Q: What does rev-vdW-DF2 give for CHCC(C)CC on the (10-11) surface of ruthenium (remark: this method missed its lab check)?
A: The formation energy relative to CH4(g) and H2(g) is 7.16 eV.

Task: estimate the r²SCAN on r²SCAN+rVV10 geometries result for paired Al_Hf and V_O at the 180° DW on (010) in o-Hf0.5Zr0.5O2 (Pca2_1) (for a complex in the +1 charge state at (0, 0, 0) and (-0.25, -0.25, -0.25) of the nonpolar parent cell, one per 53 Å² of wall, 3-fold oxygen site, cation layers alternating along c, tetragonal distortion inverted, polar layers in registry, Pbca-like wall advancing as O moves through the cation plane) (remark: not checked against measurements).
Answer: barrier to domain-wall motion in the defect-free reference, same wall area 0.774 eV